Computed values

Q: What does SCAN give for the (0 0 1) scheelite-type NaO4I surface (14.7 Å film) (remark: doubtful: it includes the strain energy of another functional's geometry)?
A: The surface energy σ is 0.3 J m⁻².

Task: estimate the DFT (PBEsol) result for the (11-20) facet of YAlN2 (yttrium aluminum nitride) (space group P3m1) (3.5 Å film).
Answer: surface energy σ 1.0 J m⁻²

Q: What does PBE+D3(BJ) give for the (1 1 0) chalcopyrite AgGaS2 surface (8.2 Å film) (remark: doubtful: it includes the strain energy of another functional's geometry)?
A: The surface energy σ is 0.6 J m⁻².

Task: estimate the DFT (PBE) result for the (1 1 1) L12 LuPd3 surface (9.3 Å film) (remark: doubtful: it includes the strain energy of another functional's geometry).
Answer: surface energy σ 1.4 J m⁻²

Task: estimate the PET-OMAD-S (machine-learned potential) result for the (0 1 0) facet of SrZrAl2Ge2 (strontium zirconium aluminum germanide) (space group Imm2) (8.5 Å film).
Answer: surface energy σ 0.8 J m⁻²

Task: estimate the DFT (PBE) result for the (0 0 1) intermetallic PtSn4 surface (space group Ccce) (13.1 Å film).
Answer: surface energy σ 0.6 J m⁻²

Q: What does WC give for the (001) surface of rock-salt MgS (space group Fm-3m) (7.8 Å film) (remark: doubtful: it includes the strain energy of another functional's geometry)?
A: The surface energy σ is 0.5 J m⁻².

Q: What does SevenNet-l3i5 (machine-learned potential) give for the (11-20) V2CO surface (space group R-3m) (4.4 Å film)?
A: The surface energy σ is 2.3 J m⁻².

Q: What does PET-OMat-S (machine-learned potential) give for the (11-20) facet of TiTaC (titanium tantalum carbide) (space group P3m1) (10.7 Å film)?
A: The surface energy σ is 2.8 J m⁻².

Q: What does DFT-LDA give for the (0001) surface of beta-Si3N4 (space group P63/m) (7.3 Å film) (remark: doubtful: it includes the strain energy of another functional's geometry)?
A: The surface energy σ is 3.2 J m⁻².
Experiment gives Si3N4 (phase not stated) a mean surface energy of 1.8 J/m² (clean powder).

Q: What does DFT (PBE) give for the (0001) PrH3O3 surface (space group P6_3/m) (3.7 Å film)?
A: The surface energy σ is 0.2 J m⁻².

Task: estimate the DFT (r2SCAN) result for the (0 1 0) facet of HfVO4 (hafnium vanadium oxide) (space group Cmmm) (9.9 Å film).
Answer: surface energy σ 1.0 J m⁻²